## Br-covered Si(111), reaction H2(g) + Br* → H* + HBr(g) (exchange with a surface group; the two bonds swap partners) at a surface Si atom, 1.15 nm² cell
RPBE//r²SCAN+rVV10 results
remark: not checked against measurements; a higher saddle may lie on the way
activation energy from the adsorbed state: 1.17 eV
saddle-point energy relative to the separated reactants: 2.39 eV
backward barrier from the adsorbed products: 2.08 eV
overall energy barrier including desorption (largest rise from any state to a later one): 2.39 eV